1. Si⁰ → Si²⁺ → O hop of Sb in Si(110)/SiO₂ interface model C (entry 46, d_Si-Si = 2.36 Å, θ_Si-O-Si = 141°): PET-MAD (a learned potential, repeats: 2x2x1) activation barrier Ea for the diffusion jump 0.33 eV
2. O hopping along Si⁴⁺-O-Si⁴⁺ in amorphous SiO2, model A (across 1: Si-O-Si 119°): DFT-HSE06 activation barrier Ea for the diffusion jump 1.37 eV
3. Si hopping along Si⁰-Ge(for Si¹⁺)-O at a Si(110)/SiO2 interface, model B (entry 28: Si-Si 2.34 Å, Si-O-Si 133°): DFT-HSE06 activation barrier Ea for the diffusion jump 0.87 eV
4. F hopping along Si⁰-Si²⁺-O at a Si(001)/SiO2 interface, model B (entry 22: Si-Si 2.35 Å, Si-O-Si 142°) with charge -1: HSE06 (CP2K, on relaxed structures, mesh: 1) activation barrier Ea for the diffusion jump 1.59 eV
5. Si diffusion via the O–Si⁴⁺–O path at the +3.2%-strained SiO₂/Si(110) interface (model A, hop around site 8, ∠Si–O–Si = 129° and 153°): HSE06 (CP2K, on relaxed structures, arrangements: 3, test path: True) activation barrier Ea for the diffusion jump 0.52 eV
6. S diffusion via the O–Si⁴⁺–S_O path in a-SiO₂ (model A, around site 144, ∠Si–O–Si = 174° and 131°): HSE06 (VASP, on relaxed structures, arrangements: 3, test path: True) activation barrier Ea for the diffusion jump 0.11 eV
7. Ge hop at Si(110)/SiO₂ (interface model A, path Si¹⁺-O-C with C replacing Si²⁺, across #10, Si-O-Si = 139°, strain ε = +4.2%): HSE06 (VASP, on a learned potential's structure) activation barrier Ea for the diffusion jump 1.84 eV
8. B migration in the +1 charge state along Si³⁺–O–Si³⁺ at the Si(110)/SiO₂ interface (model E, across site 21, Si–O–Si angle 139°): r2SCAN (CP2K, on a learned potential's structure) activation barrier Ea for the diffusion jump 1.52 eV